First-principles data

trigonal Ta2WVS8 in P3m1, neutral Ta vacancy (site 2 of 2), 36-atom cell / N12 (remark: doubtful) / total magnetic moment per cell: 2.599 Bohr magnetons
trigonal ordered Na0.5Li0.5BeAs in P-3m1, neutral Be self-interstitial, 54-atom cell / GGA-PBEsol (remark: doubtful) / total magnetic moment per cell: 0.500 Bohr magnetons / maximum local spin moment: 0.043 Bohr magnetons
beta′-MoO3, Cu substitutional on Mo (site 2 of 2), 1 in 8 / GGA-PBEsol / total magnetic moment per cell: 3 Bohr magnetons / maximum local spin moment: 1.036 Bohr magnetons
L12 Ni3Fe in Pm-3m, Ge substituting for Ni, 1 in 24 / GGA-PBEsol (remark: doubtful) / total magnetic moment per cell: 36.86 Bohr magnetons
orthorhombic ordered AlP0.5As0.25Sb0.25 in Amm2, neutral As vacancy, 32-atom cell / r2SCAN+D3(BJ) / total magnetic moment per cell: 1 Bohr magnetons / maximum local spin moment: 0.058 Bohr magnetons
rhombohedral Ti3VTe8 in R-3m, neutral Ti vacancy, 24-atom cell / HSEsol / total magnetic moment per cell: 2.518 Bohr magnetons / maximum local spin moment: 1.923 Bohr magnetons
monoclinic MnPdO4 in C2/m, neutral Pd antisite on the Mn site, 36-atom cell / AK13 (remark: not the ground state) / total magnetic moment per cell: 15 Bohr magnetons / maximum local spin moment: 3.048 Bohr magnetons
rhombohedral NiMoF6 in R-3, neutral interstitial Cu, 32-atom cell / r²SCAN / total magnetic moment per cell: 1 Bohr magnetons
monoclinic TiV3O8 in Pm, neutral O vacancy (site 4 of 8), 24-atom cell / r2SCAN+rVV10 / total magnetic moment per cell: 8 Bohr magnetons / maximum local spin moment: 1.323 Bohr magnetons
ZrTi3Te8, I substituting for Te (next to 3 Ti) in a sheet, 1 in 24 / mBEEF (remark: doubtful) / total magnetic moment per cell: 0.500 Bohr magnetons / maximum local spin moment: 0.101 Bohr magnetons
monoclinic MgMnBi2S4Cl2 in C2/m, neutral S vacancy (4-fold site), 30-atom cell / r²SCAN (remark: not the ground state) / total magnetic moment per cell: 15 Bohr magnetons / maximum local spin moment: 4.432 Bohr magnetons
InGa4Al2P7 in R3m, neutral Ga-on-P antisite (site 4 of 7), 42-atom cell / GGA-PBEsol (remark: doubtful: it relaxed to a cell whose proportions differ from the given one's by over 8%) / total magnetic moment per cell: 1 Bohr magnetons / maximum local spin moment: 0.140 Bohr magnetons
triclinic ordered In0.5Al1.5BAs3 in P1, Si substitutional on B (site 1 of 2), 1 in 4 / HSE (remark: doubtful) / total magnetic moment per cell: 0.000 Bohr magnetons / maximum local spin moment: 0.000 Bohr magnetons
Sc3CoAu2 in P4/mmm, Zn substituting for Au, 5.56% Zn / r²SCAN (remark: doubtful) / total magnetic moment per cell: 4.966 Bohr magnetons
MnCo3Se4 in P-43m, Fe substituting for Mn, 1 in 4 / AM05 (remark: doubtful) / total magnetic moment per cell: 5.614 Bohr magnetons
trigonal Mo2CrS2Se4 in P3m1, As substitutional on Se (site 2 of 4), 1 in 16 / rVV10 (remark: doubtful) / total magnetic moment per cell: 0.116 Bohr magnetons / maximum local spin moment: 1.564 Bohr magnetons
trigonal K2AgCoH6 in P-3m1, neutral H vacancy, 30-atom cell / r²SCAN / total magnetic moment per cell: 1 Bohr magnetons / maximum local spin moment: 0.677 Bohr magnetons
NiAs-type PtSn in P63/mmc, Fe substituting for Pt, 1 in 16 / HSE (remark: doubtful) / total magnetic moment per cell: 2.474 Bohr magnetons
tetragonal PbTiO3, Mn substitutional on Ti, 1 in 8 / r2SCAN+rVV10 / total magnetic moment per cell: 3 Bohr magnetons / maximum local spin moment: 2.476 Bohr magnetons
monoclinic ordered In0.25Al0.75P in Pm, neutral In antisite on the P site (site 1 of 4), 32-atom cell / WC / total magnetic moment per cell: 1.96 Bohr magnetons / maximum local spin moment: 0.534 Bohr magnetons
tetragonal SrHfO3 in I4/mcm, In substituting for Hf, 1 in 6 / r2SCAN+rVV10 / total magnetic moment per cell: 1 Bohr magnetons / maximum local spin moment: 0.198 Bohr magnetons
tetragonal CoAl2S4 in I4_1/amd, As substitutional on S, 1 in 16 / GGA-PBEsol (remark: not the ground state; doubtful: it relaxed to a cell whose proportions differ from the given one's by over 8%) / total magnetic moment per cell: 10.22 Bohr magnetons / maximum local spin moment: 2.069 Bohr magnetons
GdTaO4 in P2/c, C substituting for O (3-fold site), 12.5% C / r²SCAN / total magnetic moment per cell: 16 Bohr magnetons / maximum local spin moment: 6.959 Bohr magnetons
trigonal W3VS5Se3 in P3m1, neutral Se vacancy (site 1 of 3), 36-atom cell / HSE06+D3(BJ) / total magnetic moment per cell: 1 Bohr magnetons / maximum local spin moment: 0.306 Bohr magnetons